First-principles data

At the PET-OMat-S (machine-learned potential) level, the neutral Cu_Ga defect in GaCd2CuS4 [Cm] (32-atom cell, from the pure elements) shows a formation energy of 1.47 eV.
At the DFT-HSE06 level, La substituting for Ba (site 1 of 2) in 6H-BaRuO3 [P63/mmc] (1 in 6) (remark: doubtful) shows a substitution energy of -2.31 eV.
According to optB88-vdW, Pt substituting for Y in YB6 [Pm-3m] (1 in 4) (remark: doubtful: it includes the strain energy of another functional's geometry) has a substitution energy of 4.57 eV.
According to EAM (force field), NiPt4Co2Fe3 [Pmm2] has a bulk modulus B of 196 GPa.
According to MACE-MPA-0 (machine-learned potential), NiZr2P2(11-20) [P6_3/mmc] (3.7 Å film) has a specific surface energy of 1.78 J m⁻².
At the DFT-PBEsol level, a neutral Xe interstitial in Rb2VBr6 [Fm-3m] (36-atom cell) shows a DOS within ~0.4 eV of EF of 0.421 states/eV per atom, a degree of spin polarisation around EF of 99.64 %, a net spin magnetic moment per cell of 6 Bohr magnetons and a maximum atom-resolved spin moment of 1.529 Bohr magnetons.
At the DFT-r2SCAN level, the Lu_Pd defect (site 1 of 2) in TiAl3-type InPd3 [I4/mmm] (1 in 24) shows a DOS within ~0.4 eV of EF of 0.367 states/eV per atom.
At the DFT-r2SCAN level, the Ga_Mg defect in chalcopyrite MgSiAs2 [I-42d] (1 in 16) shows a cell parameter a of 5.906 Å, a c-axis length of 10.71 Å, an average distance from the dopant site to its 4 nearest neighbors of 2.549 Å and a ΔV/V (per-atom volumes) of -0.191 %.